{"formula": "C32H28Cl4CuN6O2", "sg": "P-1", "xc": "r²SCAN+rVV10", "formation energy [eV per atom]": -0.07}
{"formula": "SnIrS4", "sg": "P2/m", "xc": "r²SCAN+rVV10", "elastic constant (C46) [GPa]": 0.0}
{"formula": "CoHf2", "sg": "Pnma", "xc": "r2SCAN meta-GGA", "interband ε2 (0.5 eV)": 45, "interband ε2 (0.75 eV)": 27, "interband ε2 (1 eV)": 21, "interband ε2 (1.25 eV)": 23, "interband ε2 (1.5 eV)": 27, "interband ε2 (2 eV)": 21}
{"formula": "Cu3SrSe3", "sg": "P63/m", "xc": "HSE06 hybrid DFT", "calculated band gap [eV]": 0.00}